DFT results

r2SCAN meta-GGA gives Ti4Co5Al (P4/mmm) a resistivity–mean free path product along the worst axis of 20.6 ×10⁻¹⁶ Ω m² and a current spin polarization of 66 %. r2SCAN meta-GGA gives Mn2Ni3P (R-3m) a resistivity–mean free path product along the worst axis of 19.0 ×10⁻¹⁶ Ω m². r2SCAN meta-GGA predicts that La2YGe2 (P4/mbm) has a resistivity–mean free path product along the worst axis of 87.8 ×10⁻¹⁶ Ω m² and a current spin polarization of 60 %. r2SCAN meta-GGA predicts that SrAgSn4 (P21/m) has a resistivity–mean free path product along the worst axis of 19.4 ×10⁻¹⁶ Ω m². r2SCAN meta-GGA predicts that CsAuGa2 (Cmcm) has a resistivity–mean free path product along the worst axis of 123 ×10⁻¹⁶ Ω m². r2SCAN meta-GGA predicts that Ta5CrRu4 (P4/mmm) has a resistivity–mean free path product along the worst axis of 37.0 ×10⁻¹⁶ Ω m² and a current spin polarization of -3 %. r2SCAN meta-GGA predicts that Ca2Zn6Sn3 (P-62m) has a resistivity–mean free path product along the worst axis of 46.4 ×10⁻¹⁶ Ω m². r2SCAN meta-GGA predicts that Fe3Co (P2/m) has a resistivity–mean free path product along the worst axis of 12.6 ×10⁻¹⁶ Ω m² and a current spin polarization of 70 %. r²SCAN+rVV10 predicts that Y5As4Te (Immm) has a resistivity–mean free path product along the worst axis of 49.2 ×10⁻¹⁶ Ω m². r²SCAN+rVV10 gives La3Bi2Se (Immm) a resistivity–mean free path product along the worst axis of 34.6 ×10⁻¹⁶ Ω m². r2SCAN meta-GGA predicts that Ti2Pt2Cu2InAl (P-4m2) has a resistivity–mean free path product along the worst axis of 31.5 ×10⁻¹⁶ Ω m². r²SCAN+U predicts that Bi2FeO6 (P42/mnm) has a resistivity–mean free path product along the worst axis of 39.3 ×10⁻¹⁶ Ω m² and a current spin polarization of -7 %. r2SCAN meta-GGA predicts that hexagonal NiSb has a resistivity–mean free path product along the worst axis of 10.4 ×10⁻¹⁶ Ω m². r2SCAN meta-GGA gives Ca5Ga2Al3Sn (P-6m2) a resistivity–mean free path product along the worst axis of 40.7 ×10⁻¹⁶ Ω m². r2SCAN meta-GGA predicts that Mg2Pt5Ga (Pbam) has a resistivity–mean free path product along the worst axis of 19.0 ×10⁻¹⁶ Ω m². r2SCAN meta-GGA predicts that La2Rh4BiAs3 (P-4m2) has a resistivity–mean free path product along the worst axis of 29.6 ×10⁻¹⁶ Ω m².